cleavage of chain-like *C6 into *CCCC and *C2 on the Si-terminated (111) facet of CoSi2, chain-C6: a chain of bare carbon atoms by optB88-vdW//rev-vdW-DF2 (remark: not checked against measurements; the surface itself rearranges) → reaction energy at infinite separation of the adsorbed species 0.33 eV